According to rev-vdW-DF2//r2SCAN+rVV10, tricarbonyl(trimethylenemethane)ruthenium adsorbed on a full inhibitor layer of aniline (bound by aniline → C6H6N* + H*; 1.4 per nm²) on dried non-crystalline SiO2 featuring exposed, strained Si sites and free OH groups at an areal density of 1.4 nm⁻² (simulation cell cross-section 1.45 nm²) (remark: not checked against measurements; one patch of a glass that a learned potential made; the slab has a lower form) has a molecular adsorption energy (negative if bound) of -0.61 eV.
According to rev-vdW-DF2//r2SCAN+rVV10, NH3 adsorbed on a full inhibitor layer of acetic acid (bound by AcOH → C2H3O2* + ½ H2; 7.6 per nm²) on bare Ru(0001) (1.57 nm² cell) (remark: r2SCAN+rVV10 missed its lab check on layers' densities and losses; includes a rearrangement of the surface) has a molecular adsorption energy (negative if bound) of -0.39 eV.
According to optB88-vdW//r2SCAN+rVV10, methoxo(methyl)bis(methylcyclopentadienyl)hafnium adsorbed on a full inhibitor layer of ethanol (bound by EtOH → C2H5O* + ½ H2; 6.7 per nm²) on bare W(110) (1.48 nm² cell) (remark: not checked against measurements) has a molecular adsorption energy (negative if bound) of -0.95 eV.
At the r2SCAN+rVV10 level, bis(cyclopentadienyl)ruthenium adsorbed on a full inhibitor layer of butanal (bound by butanal → C4H8O*; 0.9 per nm²) on amorphous Si3N4 with 4.3 NH2 and 4.3 NH per nm² (1.16 nm² cell) (remark: not checked against measurements; one patch of a glass that a learned potential made; the slab has a lower form) shows a molecular adsorption energy (negative if bound) of -0.92 eV.